Computed values

At the PBEsol level, Co7Ti (Fm-3m, no. 225) shows a density of states within about 0.2 eV of the Fermi level of 1.231 states/eV per atom, a spin polarisation near the Fermi level of -46.79 %, a shear modulus (Hill average) of 102.5 GPa, a Young's modulus (Hill average) of 265.9 GPa, an elastic constant C11 of 295.1 GPa and an elastic constant C12 of 180.7 GPa.